Calculated properties

gaseous NbCl5(SMe2), name: pentachloro(dimethyl sulfide)niobium by ωB97M-V//ωB97X-D3(BJ) -> S 3p share of the orbital emptied by vertical ionization 67 %, Cl 3p share of the orbital emptied by vertical ionization 19 %, H 1s share of the orbital emptied by vertical ionization 8 %, root-mean-square radius of the orbital emptied by vertical ionization 2.1 Å
β-Si3N4(0001) with 6.0 NH2 and 6.0 NH per nm², reaction N-H* + SiH3Cl → N-SiH3* + HCl (first ligand exchange), 1.50 nm² cell by HSE06-D3(BJ)//r2SCAN+rVV10 with a CCSD(T) cluster correction (remark: r2SCAN+rVV10 missed its lab check on barriers) -> activation barrier (largest rise from a minimum to a saddle) 0.68 eV, transition-state energy (relative to the separated reactants) 0.14 eV, reverse barrier (from an intermediate) 0.43 eV, overall barrier (largest rise from any state to a later one, desorption included) 0.68 eV
MgF2 surface with (110) orientation, ligand transfer F* + SiHCl(CH3)2 → H* + SiFCl(CH3)2, which hands H to a top Mg atom (originally bonded to 5 F), 1.58 nm² cell by r2SCAN+rVV10 (remark: the ligand ends on another atom) -> zero-point correction to the reaction energy (from the separated reactants to the separated products) -0.02 eV
monoclinic hafnium(IV) oxide [P21/c], complex formed by scandium replacing hafnium and a lithium interstitial defect, charge +1, spin 1/2, about C1 symmetry, nucleus: Hf with 7 O at 2.03 to 2.27 Å, 2.27 Å from the atom with the most spin by PBEsol on HSE06 geometries -> net spin on the atom (in its Voronoi cell) -0.008 electrons
amorphous Ga-Zn oxide (Ga:Zn = 2:1), Zn atom (bonded to 4 O; 3.78 Å from the defect) at interstitial H (charge +1; as a hydroxyl; nearest metals Ga at 2.3 Å, Ga at 2.4 Å, Ga at 2.6 Å, Ga at 3.3 Å and Ga at 3.3 Å) by HSE06 on r2SCAN geometries (remark: such values missed their lab check; a learned potential made the glass) -> quadrupole coupling C_Q of ⁶⁷Zn 44.4 MHz
α-aluminum(III) oxide [R-3c], complex formed by calcium replacing aluminum and a hydrogen interstitial defect, charge +1, spin 1/2, about C1 symmetry, nucleus: O with 4 Al at 1.86 to 1.99 Å, 2.58 Å from the atom with the most spin by PBEsol on HSE06 geometries -> isotropic ¹⁷O hyperfine coupling a -2.87 MHz, axial ¹⁷O hyperfine coupling b (A∥ = a + 2b) -8.25 MHz, quadrupole coupling eQVzz/h of ¹⁷O 1.72 MHz, net spin on the atom (in its Voronoi cell) 0.050 electrons
ordered In0.25Al0.75As [P-43m], nitrogen interstitial defect, an ordered alloy by r2SCAN with HSE06 band edges (remark: a lower state may be missing) -> zero phonon line (electron capture at charge 0) 1.16 eV, relaxation energy (electron capture at charge 0) 0.49 eV, mean phonon energy (electron capture at charge 0) 36 meV, lower bound on the Huang Rhys factor (electron capture at charge 0) 13.5, classical barrier to nonradiative capture (electron capture at charge 0) 0.23 eV, emission width at 300 K (electron capture at charge 0) 0.40 eV
a-InGaZnO4 cooled at a rate of 3 × 10¹² K/s, 12 non-hydroxyl O atoms (those within 4 Å of the defect) at interstitial H (charge +1; as a hydroxyl; nearest metals Ga at 2.3 Å, Ga at 2.6 Å, In at 2.8 Å, Zn at 2.9 Å and In at 3.0 Å) by r2SCAN (remark: not checked against measurements; a learned potential made the glass; includes a lasting rearrangement of the glass; without the cell's charged background, about 0.2 eV higher per unit of positive charge) -> mean initial-state O 1s binding-energy shift (relative to the same atoms without the defect) -0.07 eV
gallium monoarsenide, titanium replacing gallium, charge -1, 2 unpaired electrons, no free-carrier scattering, 1e20 defects/cm³ by PBEsol (partly with r2SCAN force constants) + T-matrix and Boltzmann transport (remark: the same calculation in r2SCAN missed its lab check on dopants that give free carriers; the defect's scattering is probably a little low; leaves out scattering by the defect's spin or reorientation; from a small supercell, whose images affect the defect strongly; the force constants are rough; sensitive to a small gap between the defect's levels) -> reduction of the lattice thermal conductivity at 300 K 38 %, added thermal resistivity at 300 K 17 m K/kW
Al(CH3)2Cl adsorbed on Al/Sc-terminated Al3Sc(111) precovered with 8.6 CH3 per nm², 1.16 nm² cell by rev-vdW-DF2 (remark: this method missed its lab check on clean surfaces) -> adsorption energy (negative if bound) -0.64 eV
amorphous In-Ga-Zn oxide (In:Ga:Zn = 1:4:1), O atom (bonded to 1 In and 2 Ga; 3.56 Å from the defect) at interstitial H (charge +1; as a hydroxyl; nearest metals Ga at 2.4 Å, Zn at 2.5 Å, Ga at 3.1 Å, Ga at 3.2 Å and Ga at 3.3 Å) by HSE06 on r2SCAN geometries (remark: such values missed their lab check; a learned potential made the glass; includes a lasting rearrangement of the glass) -> quadrupole coupling C_Q of ¹⁷O 6.07 MHz
monoclinic zirconium(IV) oxide, complex formed by tantalum replacing zirconium and yttrium replacing zirconium, charge +1, spin 1/2, about C1 symmetry, nucleus: O with 2 Zr at 2.17 to 2.19 Å and 1 Y at 2.36 Å, with the most spin by HSE06 -> isotropic ¹⁷O hyperfine coupling a -43.1 MHz, axial ¹⁷O hyperfine coupling b (A∥ = a + 2b) -122 MHz, quadrupole coupling eQVzz/h of ¹⁷O -14.8 MHz, field-gradient asymmetry η 0.26, net spin on the atom (in its Voronoi cell) 0.830 electrons, net s spin on the atom (in its PAW sphere) 0.011 electrons
clean, symmetrically dimerized (2×1) diamond(100) surface, Hf atom (in C8H23HfN4; bonded to 4 N, and to C of the surface) of reacted Hf(NMe2)4 (split into C8H23HfN4 (on C) and H (on C)), coverage 0.99 per nm² by r2SCAN+rVV10 (remark: other products may be lower) -> shortest bond length Hf-N 2.03 Å, longest bond length Hf-N 2.58 Å, bond length Hf-C (to the surface) 2.32 Å, height above the adsorbate-free surface's top heavy atom 2.4 Å
amorphous In-Zn oxide (In:Zn = 1:1), In atom (bonded to 6 O at 2.10 to 2.28 Å), defect-free, quenched sample 6 by r2SCAN with semicore states (remark: such values missed their lab check, which had only other elements; a learned potential made the glass) -> quadrupole coupling C_Q of ¹¹⁵In 149 MHz
cadmium(II) telluride, molybdenum replacing cadmium, net spin 2 μB at charge +2 and 3 μB at charge +1 by HSE06 (remark: such energies were too low in their lab check) -> vertical emission energy if radiative (electron capture at charge +2) 0.72 eV, vertical photoionization energy (electron release from charge +1) 1.45 eV, vertical emission energy if radiative (hole capture at charge +1) 0.07 eV, vertical photoionization energy (hole release from charge +2) 0.79 eV
amorphous multicomponent oxide with In, Ga and Zn cations in a mole ratio of 2:1:2, O atom (bonded to 2 In and 2 Zn at 2.05 to 2.16 Å), defect-free, quenched sample 7 by r2SCAN with semicore states (remark: such values missed their lab check; a learned potential made the glass; the sign means little, as η is near 1) -> quadrupole coupling C_Q of ¹⁷O -2.37 MHz
gallium mononitride, complex formed by iron replacing gallium and a fluorine interstitial defect, net spin 3 μB at charge +1 and 4 μB at charge 0, in a metastable form at charge +1 by HISS (remark: the same atoms are lower as another defect; the pair isn't bound at some charges) -> mass-weighted displacement ΔQ between the charge states (+1/0) 2.42 amu^½ Å, largest displacement of an atom between the charge states (+1/0) 0.21 Å
quartz (silicon(IV) oxide) [P3221], complex formed by zirconium replacing silicon and a silicon vacancy, net spin 0 μB at charge -2 and 1 μB at charge -3, in a metastable form at charge -2 by HSE06 (remark: it has rearranged away from the named sites; the same atoms are lower as another defect; one charge is never the lowest (negative U); an unsure charge correction) -> transition level above valence band (-2/-3) 4.80 eV, transition level below conduction band (-2/-3) 3.02 eV
Sc-doped layered hexagonal ZnO with charge-compensating cation vacancies (Sc on 8.33%, vacancies on 4.17% of cation sites), layers held flat, stress-free, one quasi-random Zn42Sc4O48 cell by LDA -> lattice constant a 3.385 Å, lattice constant c 4.428 Å
the gas-phase reaction Ru(cyclo[CHCHCHCHN])(EtCp) + Si(NH2)4 → Ru(cyclo[CHCHCHCHN])(NHSi(NH2)3) + EtCpH, second reactant: a molecular model of an amino group; surface modeled: silicon nitride; EtCpH: 1-ethylcyclopentadiene by ωB97M-V//ωB97X-D3(BJ) (remark: not checked against measurements; the new group bends back onto the metal, which a surface may not allow) -> reaction enthalpy at 298 K 200.4 kJ/mol, Gibbs energy of reaction at 100 °C and 1 bar 190.1 kJ/mol, Gibbs energy of reaction at 200 °C and 1 bar 188.0 kJ/mol, Gibbs energy of reaction at 300 °C and 1 bar 186.1 kJ/mol, Gibbs energy of reaction at 400 °C and 1 bar 184.3 kJ/mol
amorphous ternary oxide containing gallium and zinc in a mole ratio of 1 to 1, Zn atom (bonded to 4 O; 3.92 Å from the defect) at an O vacancy holding two H (charge 0; as two H on metals; the missing O was bonded to 2 Ga and 1 Zn; nearest metals Ga at 1.7 Å, Ga at 2.9 Å, Ga at 3.1 Å, Zn at 3.6 Å and Ga at 3.7 Å) by r2SCAN (remark: not checked against measurements; a learned potential made the glass; includes a lasting rearrangement of the glass; with the core hole its sign may differ) -> initial-state Zn 1s binding-energy shift (relative to its element's mean in the defect-free film) 0.13 eV, initial-state Zn 1s binding-energy shift (relative to the same atom without the defect) 0.36 eV
Al vacancy near the interface of pseudomorphic Al0.5Ga0.5N on GaN(0001), 4.1 Å into the Al0.5Ga0.5N from interface 1, the Ga face, (0001), of GaN against Al0.5Ga0.5N, at a site bonded to 4 N by HSE06 (remark: one site in one model) -> net spin moment (charge state 0) 3 μB, shortest distance across the vacancy, N-N (charge state 0) 3.44 Å, largest Hirshfeld spin of one atom, on N (charge state 0) 0.62 μB
CH3CNC(CH2)CH2 on θ-CuAl2(101), Al/Cu termination by rev-vdW-DF2 (remark: this method missed its lab check) -> formation energy (against CH4(g), NH3(g) and H2(g)) 5.32 eV
protolytic elimination of HBr from TaBr4Cl + HCl to form TaBr3Cl2 in the gas phase by transition-state theory with Eckart tunneling on PBE0-D3(BJ)//ωB97X-D3(BJ) (remark: the same calculation in ωB97M-V missed its lab check on rates) -> log10 of the rate constant in cm³ molecule⁻¹ s⁻¹ (100 °C, high-pressure limit) -14.5, log10 of the rate constant in cm³ molecule⁻¹ s⁻¹ (200 °C, high-pressure limit) -14.2, log10 of the rate constant in cm³ molecule⁻¹ s⁻¹ (300 °C, high-pressure limit) -14.0, log10 of the rate constant in cm³ molecule⁻¹ s⁻¹ (400 °C, high-pressure limit) -13.8